Calculated properties

initially adsorbate-free anatase TiO2(001) with 5.5 × 10¹⁴ O atoms/cm² replaced, 2 F for each O, reaction O(surface) + 2 HF(g) → 2 F(surface) + H2O(g), 1.28 nm^2 surface supercell
functional: r2SCAN+rVV10
remark: not checked against measurements; the starting surface has a lower form
cumulative average reaction energy up to this coverage, starting from zero: -2.07 eV
coverage-averaged reaction energy, 3.1 nm⁻² → this coverage: -1.51 eV

Si3Ge (P-4m2) with Be on 2.08% of the Si sites (7.5×10²⁰ cm⁻³), ordered alloy, periodic array of neutral dopants, site beside 2 Si and 2 Ge, at the undoped r2SCAN lattice, a competing form, moved to the site beside 4 Si, site symmetry -42m
functional: r²SCAN
remark: not checked against measurements
relative energy with respect to the preferred configuration with site symmetry mm2: 0.19 eV
average Be nearest-neighbor distance: 2.231 Å
Be offset from the regular lattice position: 0.00 Å

reaction W(CH3)* → W* + CH3* on Si-terminated tetragonal WSi2(112) precovered with 14.5 Si per nm², cell cross-section 1.24 nm^2
functional: harmonic transition-state theory on r2SCAN+rVV10//rev-vdW-DF2
remark: the same calculation in rev-vdW-DF2 missed its lab check on clean surfaces' barriers; the surface itself rearranges; the search may have missed a lower arrangement of the layer
lg(k_fwd/s⁻¹) at 200 °C: 4.5
lg(k_fwd/s⁻¹) at 300 °C: 5.8
lg(k_fwd/s⁻¹) at 400 °C: 6.8

trivalent Ge center back-bonded to two Ge atoms and one O atom near the Ge(001)/Al2O3 interface, 0.9 Å into the Ge from interface 1, the upper (001) face of Ge against Al2O3, total charge 0, reaction: Ge• + HCl → Ge-Cl + H
functional: HSE06
remark: one path at one site in one model; the released atom ends up bonded, not free; not checked against measurements
initial-state energy relative to the isolated neutral dangling bond and gas-phase HCl: 0.72 eV
ETS − E(DB⁰) − E(HCl, gas): 0.95 eV
energy change from the isolated neutral dangling bond and gaseous HCl to the final state: -0.24 eV

NF3 adsorbed on amorphous HfO2 with 6.7 F per nm², coverage 0.84 per nm², reacted: split into NO (with O from the surface, unbound) and 3 × F (on Hf), 3 F-N bonds opened
functional: HSE06-D3//r2SCAN+rVV10
remark: not checked against measurements; one small patch, and a learned potential made the glass; the surface is metastable, as it has a lower form; other products may be lower
E_ads for reactive adsorption from the gas phase (negative if exothermic): -4.67 eV

diffusion of the pair of substitutional Cu and a vacancy on Ti sites along the Σ3 (111)[1-10] symmetric tilt grain boundary in rock-salt TiN
functional: RPBE
remark: not checked against measurements
migration activation energy Ea,m parallel to [1-10]: 2.80 eV
migration activation energy Ea,m parallel to [11-2]: 2.80 eV
lowest-direction migration energy relative to bulk: 0.18 eV
migration barrier in the easiest direction minus the bulk's, plus the segregation energy: 0.33 eV

4H-SiC [P63mc], P on C's site next to P on Si's site, 4H polytype, charge +1, spin 1/2, on the hexagonal site of C and the quasi-cubic site of Si, about Cs symmetry, nucleus: C with 4 Si at 1.88 to 1.89 Å, 4.49 Å from the atom with the most spin, mean of 2 alike
functional: r2SCAN on HSE06 geometries
remark: this charge is never the stable one
site spin magnetisation (Voronoi-cell integration): 0.010 electrons

unimolecular decomposition of HfCl4(OH2)(g) to HfCl3(OH2)(g) and Cl(g)
functional: CCSD(T)//ωB97X-D3(BJ)
remark: not checked against measurements
dissociation energy at 0 K: 5.12 eV